{"formula": "Al3 Ge2 Ni1 Sr3", "sg": "P31m", "case": "neutral interstitial Al (Al(i)), 27-atom cell, μi = μi(pure element)", "xc": "DFT-r2SCAN", "defect formation enthalpy ΔHf [eV]": 0.2}
{"formula": "InGa7Te2Se6", "sg": "P3m1", "case": "neutral H interstitial, 48-atom cell, from the pure elements", "xc": "DFT (LDA)", "remark": "doubtful: it includes the strain energy of another functional's geometry", "defect formation enthalpy ΔHf [eV]": 1.3}
{"formula": "Mg3 O8 Sn2 Zn1", "sg": "Imm2", "case": "neutral interstitial Mg (Mg(i)), 28-atom cell, μi = μi(pure element)", "xc": "optB88-vdW", "remark": "doubtful: it includes the strain energy of another functional's geometry", "defect formation enthalpy ΔHf [eV]": 1.5}
{"formula": "Al5 In1", "sg": "P4/mmm", "case": "neutral In antisite on the Al site (InAl) (site 3 of 3), in the indium-rich limit, using a cell of 54 atoms", "xc": "DFT-HSE06", "remark": "doubtful: it includes the strain energy of another functional's geometry", "defect formation enthalpy ΔHf [eV]": 0.6}
{"formula": "Ru3 Sc1 Sn2", "sg": "P-3m1", "case": "neutral Sn vacancy (VSn) (site 2 of 3), 36-atom cell, μi = μi(pure element)", "xc": "SCAN", "remark": "doubtful: it includes the strain energy of another functional's geometry", "defect formation enthalpy ΔHf [eV]": 3.5}
{"formula": "MoNi8", "sg": "I4/mmm", "case": "neutral Mo-on-Ni antisite (next to 2 Mo and 10 Ni), 27-atom cell, Mo-rich", "xc": "DFT-PBEsol", "defect formation enthalpy ΔHf [eV]": 0.6}
{"formula": "Bi1 La1 Se4 Tl2", "sg": "P2/m", "case": "neutral Bi vacancy (VBi), 32-atom cell, μi = μi(pure element)", "xc": "DFT-r2SCAN", "defect formation enthalpy ΔHf [eV]": 3.1}
{"formula": "Ba1 P2 Rh1 Ti1", "sg": "I-4m2", "case": "neutral Ti antisite on the Rh site (TiRh), 25-atom cell, μi = μi(pure element)", "xc": "DFT-r2SCAN", "defect formation enthalpy ΔHf [eV]": 0.1}
{"formula": "ScPtGa", "sg": "P-6m2", "case": "neutral Ga-on-Pt antisite, 36-atom cell, from the pure elements", "xc": "r2SCAN+rVV10", "defect formation enthalpy ΔHf [eV]": 0.8}
{"formula": "Cu3 Ga3 Se2 Te4", "sg": "Cc", "case": "neutral Te antisite on the Se site (TeSe) (site 2 of 2), 24-atom cell, μi = μi(pure element)", "xc": "optB88-vdW", "remark": "doubtful: it includes the strain energy of another functional's geometry", "defect formation enthalpy ΔHf [eV]": 0.7}
{"formula": "Ge1 O2 Sn1", "sg": "P4/nmm", "case": "neutral interstitial Sn (Sn(i)), 32-atom cell, μi = μi(pure element)", "xc": "rVV10", "defect formation enthalpy ΔHf [eV]": 4.3}
{"formula": "As1 Nb1 O4", "sg": "P-1", "case": "neutral Cu interstitial (Cu(i)), 36-atom cell, μi = μi(pure element)", "xc": "r2SCAN+D3(BJ)-ATM", "remark": "doubtful: it includes the strain energy of another functional's geometry", "defect formation enthalpy ΔHf [eV]": 1.8}
{"formula": "Ag4 Cu1 In1", "sg": "Cm", "case": "neutral In vacancy (VIn) (12-fold site), 36-atom cell, μi = μi(pure element)", "xc": "DFT-HSE06", "remark": "doubtful: it includes the strain energy of another functional's geometry", "defect formation enthalpy ΔHf [eV]": 0.5}
{"formula": "TiPd14Sn", "sg": "P4/mmm", "case": "neutral Pd vacancy (site 4 of 5), 32-atom cell, from the pure elements", "xc": "optPBE-vdW", "remark": "doubtful: it includes the strain energy of another functional's geometry", "defect formation enthalpy ΔHf [eV]": 0.7}
{"formula": "Ba2 N3 Nb1", "sg": "C2/c", "case": "neutral N vacancy (VN) (site 2 of 4), 24-atom cell, μi = μi(pure element)", "xc": "r2SCAN+D3(BJ)-ATM", "remark": "doubtful: it includes the strain energy of another functional's geometry", "defect formation enthalpy ΔHf [eV]": 3.8}
{"formula": "AgCu2SbTe4", "sg": "I-42m", "case": "neutral Sb vacancy, 40-atom cell, from the pure elements", "xc": "MACE-MPA-0 (machine-learned potential)", "defect formation enthalpy ΔHf [eV]": 1.6}
{"formula": "Ba1 H4 O4 P2", "sg": "Ccce", "case": "neutral O vacancy (VO), 44-atom cell, μi = μi(pure element)", "xc": "r2SCAN+D3(BJ)", "defect formation enthalpy ΔHf [eV]": 4.5}
{"formula": "ZrCo3Si2", "sg": "C2/m", "case": "neutral H interstitial, 36-atom cell, from the pure elements", "xc": "DFT (LDA)", "remark": "doubtful: it includes the strain energy of another functional's geometry", "defect formation enthalpy ΔHf [eV]": -0.6}
{"formula": "Au2 Eu1 Ge2", "sg": "I4/mmm", "case": "neutral Eu vacancy (VEu), 25-atom cell, μi = μi(pure element)", "xc": "DFT-r2SCAN", "remark": "doubtful: it includes the strain energy of another functional's geometry", "defect formation enthalpy ΔHf [eV]": 3.9}
{"formula": "Ag1 Al3 Ge2 La3", "sg": "P31m", "case": "neutral Ge vacancy (VGe), 27-atom cell, μi = μi(pure element)", "xc": "DFT-PBEsol", "defect formation enthalpy ΔHf [eV]": 2.0}
{"formula": "Ge2 Lu2 O7", "sg": "C2/m", "case": "neutral Ge vacancy (VGe), 33-atom cell, μi = μi(pure element)", "xc": "DFT-r2SCAN", "defect formation enthalpy ΔHf [eV]": 12.1}
{"formula": "Mo1 N4 Ti1 V2", "sg": "P3m1", "case": "neutral Ti vacancy (Vac(Ti)), 32-atom cell, μi = μi(pure element)", "xc": "DFT-r2SCAN", "defect formation enthalpy ΔHf [eV]": 2.8}
{"formula": "Cd3Zn5Te8", "sg": "Pmm2", "case": "neutral Te vacancy (site 5 of 6), 32-atom cell, from the pure elements", "xc": "DFT (LDA)", "remark": "doubtful: it includes the strain energy of another functional's geometry", "defect formation enthalpy ΔHf [eV]": 3.0}
{"formula": "As1 Pd1 Ru1", "sg": "F-43m", "case": "neutral interstitial As (As(i)), 48-atom cell, μi = μi(pure element)", "xc": "DFT-PBEsol", "defect formation enthalpy ΔHf [eV]": 1.2}